Simulation summary

formula	symmetry	system	method	remark	result
β-Si$_{3}$N$_{4}$	-	phosphorus atom occupying a silicon lattice site ($\mathrm{P_{Si}}$), charge 0, spin 1/2, about C1 symmetry, nucleus: N with 1 P at 1.69 Å and 2 Si at 1.74 to 1.75 Å, 1.69 Å from the atom with the most spin	PBEsol on HSE06 geometries	this charge is never the stable one	¹⁴N Fermi contact hyperfine constant 20.4 MHz; dipolar hyperfine coupling T of ¹⁴N (A∥ = A$_{iso}$ + 2T) 2.47 MHz; quadrupolar coupling constant C$_{Q}$ for nitrogen-14 -2.98 MHz; atomic spin population (Voronoi partitioning) 0.066 electrons
Si2N2O	Cmc21	vacancy of Si, charge -3, spin 1/2, about C1 symmetry, nucleus: N with 3 Si at 1.69 to 1.75 Å, 2.79 Å from the atom with the most spin	DD-PBE0 on HSE06 geometries	-	¹⁴N Fermi contact hyperfine constant 3.04 MHz; dipolar hyperfine coupling T of ¹⁴N (A∥ = A$_{iso}$ + 2T) 1.61 MHz; quadrupolar coupling constant C$_{Q}$ for nitrogen-14 -2.19 MHz; atomic spin population (Voronoi partitioning) 0.025 electrons
α-GaN	-	phosphorus–vacancy complex ($\mathrm{P_{N}}$–$\mathrm{Vac_{N}}$), charge 0, spin 1/2, about Cs symmetry, nucleus: N with 4 Ga at 1.93 to 1.97 Å, 4.69 Å from the atom with the most spin	PBEsol on HSE06 geometries	-	¹⁴N Fermi contact hyperfine constant 27.1 MHz; dipolar hyperfine coupling T of ¹⁴N (A∥ = A$_{iso}$ + 2T) 3.35 MHz; quadrupolar coupling constant C$_{Q}$ for nitrogen-14 -0.17 MHz; atomic spin population (Voronoi partitioning) 0.074 electrons
wurtzite AlN	-	hydrogen–hydrogen complex ($\mathrm{H_{i}}$–$\mathrm{H_{i}}$), charge -1, spin 1/2, about C3v symmetry, nucleus: N with 4 Al at 1.88 to 1.90 Å, 2.36 Å from the atom with the most spin, mean of 3 alike	PBEsol on HSE06 geometries	this charge is never the stable one	¹⁴N Fermi contact hyperfine constant 5.37 MHz; dipolar hyperfine coupling T of ¹⁴N (A∥ = A$_{iso}$ + 2T) 2.41 MHz; quadrupolar coupling constant C$_{Q}$ for nitrogen-14 0.10 MHz; atomic spin population (Voronoi partitioning) 0.045 electrons
h-BN	P6$_{3}$/mmc	oxygen atom occupying a nitrogen lattice site ($\mathrm{O_{N}}$), at the measured lattice, charge 0, spin 1/2, about Cs symmetry, nucleus: N with 3 B at 1.42 to 1.47 Å, 1.47 Å from the atom with the most spin, mean of 2 alike	r2SCAN on HSE06 geometries	in a test radical the isotropic part was over 25% off the all-electron value	¹⁴N Fermi contact hyperfine constant 12.2 MHz; dipolar hyperfine coupling T of ¹⁴N (A∥ = A$_{iso}$ + 2T) 1.10 MHz
hexagonal La2O3	P-3m1	N on O's site next to a vacancy of La, charge +1, spin 1/2, on the O site with 4 La at a mean 2.39 Å, about C1 symmetry, nucleus: N with 2 O at 1.36 to 1.37 Å and 3 La at 2.96 to 3.26 Å, part of the defect and with the most spin	PBEsol on HSE06 geometries	-	¹⁴N Fermi contact hyperfine constant 24.4 MHz; dipolar hyperfine coupling T of ¹⁴N (A∥ = A$_{iso}$ + 2T) 34.3 MHz; quadrupolar coupling constant C$_{Q}$ for nitrogen-14 4.76 MHz; atomic spin population (Voronoi partitioning) 0.590 electrons